DFT results

compound  case  theory  ¹³C hyperfine A-tensor eigenvalue closest to zero [MHz]  A(¹³C) principal value (second largest in magnitude) [MHz]  ¹³C hyperfine principal value Azz (largest in magnitude) [MHz]  core-polarization contribution to the ¹³C isotropic hyperfine coupling constant [MHz]
4H-SiC  Cr_{Si} defect, 4H polytype, charge -1, spin 3/2, on the quasi-cubic site of Si, about Cs symmetry, nucleus: C with 3 Si at 1.85 to 1.86 Å and 1 Cr at 2.02 Å, 2.02 Å from the atom with the most spin  HSE06  -16.0  -17.3  -18.4  2.40
β-Si3N4  C_{i} defect, charge -1, spin 1/2, about Cs symmetry, nucleus: C with 1 N at 1.47 Å and 3 Si at 1.84 to 1.85 Å, part of the defect, 1.47 Å from the atom with the most spin  HSE06  -15.1  -19.2  -25.0  -0.34